Simulation summary

crystal; symmetry; case; theory; remark; electron effective mass [m_e]
elpasolite Cs2NaYBr6; Fm-3m; +1.6% biaxial strain in the (001) plane, other dimensions held; BLYP; doubtful; 1.78